{"formula": "TiRu3O6", "sg": "P21/c", "xc": "r2SCAN+U", "mean atomic volume [Å3/atom]": 10.8}
{"formula": "HfTi3 (0001) surface", "sg": "R-3m", "xc": "DFT-r2SCAN", "surface energy σ [J/m²]": 1.90}
{"formula": "ZrTa2O7", "sg": "Ima2", "xc": "r2SCAN+rVV10", "net magnetic moment μ [Bohr magnetons per atom]": 0.00}
{"formula": "C3HBN", "sg": "P-3m1", "xc": "r2SCAN+rVV10", "bulk modulus K [GPa]": 138}
{"formula": "Ti3Mn6Al2Si2", "sg": "R-3m", "xc": "DFT-PBEsol", "bulk modulus K [GPa]": 204}
{"formula": "ReSi18N30H11", "sg": "P1", "case": "start: r²SCAN", "xc": "derived from DFT (r2SCAN)", "band gap of the r2SCAN starting point for G0W0 [eV]": 1.16}
{"formula": "FeRhAl2", "sg": "I4/mmm", "xc": "DFT-r2SCAN", "maximum on-site magnetic moment [μB]": 2.15, "μ_0M [T]": 0.00, "absolute DOS spin polarization at E_F [%]": 0.00}
{"formula": "ZrSi2S6", "sg": "P21/c", "xc": "r2SCAN+D4", "mean atomic volume [Å3/atom]": 23.3}
{"formula": "SrCu2O2", "sg": "I41/amd", "xc": "DFT-HSE06", "calculated direct gap E_g^dir [eV]": 3.12, "lab value": "optical gap 3.3 eV (tetragonal, direct, approximate)"}
{"formula": "In4As2Se3", "sg": "Imm2", "xc": "r2SCAN+rVV10", "density ρ [g/cm^3]": 5.37, "E_hull (compound itself excluded from the hull) [meV/atom]": 16, "cohesive energy (E_coh) [eV/atom]": 3.28}
{"formula": "Sc2Ti3IrO12", "sg": "P2", "xc": "r2SCAN+U", "ΔH_f [eV/atom]": -2.87}
{"formula": "CuBeO2", "sg": "P42/mmc", "xc": "r2SCAN+U", "noncollinear stabilization energy relative to the most stable collinear configuration [meV per magnetic atom]": 0.0, "noncollinear stabilization energy with the crystal structure held fixed [meV per magnetic atom]": 0.0, "noncoplanar stabilization energy relative to the most stable coplanar or collinear spin configuration [meV per magnetic atom]": 0.0, "E(trial's own order) − E(lowest order found, collinear or not) [meV per magnetic atom]": 0.0, "net magnetisation per magnetic atom with non-collinear spins allowed [μB]": 0.00, "net magnetization after relaxing the spin orientations [T]": 0.00}
{"formula": "CaFe2Si2 (105) surface", "sg": "I4/mmm", "xc": "DFT-r2SCAN", "surface energy σ [J/m²]": 1.48}
{"formula": "NiScGa2S5", "sg": "R3m", "xc": "PBEsol+DMFT at 600 K with a fixed double counting, paramagnetic", "DMFT mass enhancement 1/Z": 4.17, "Sommerfeld constant per formula unit calculated within DMFT [mJ/(mol K²)]": 18.3, "largest long-lived local moment along one axis in paramagnetic DMFT [μB]": 0.70}
{"formula": "Ag2InSbO6", "sg": "Pnnn", "xc": "r2SCAN+rVV10", "mean atomic volume [Å3/atom]": 12.0}
{"formula": "CuCdSbSe3", "sg": "Cc", "xc": "r2SCAN+rVV10", "net magnetic moment μ [Bohr magnetons per atom]": 0.00}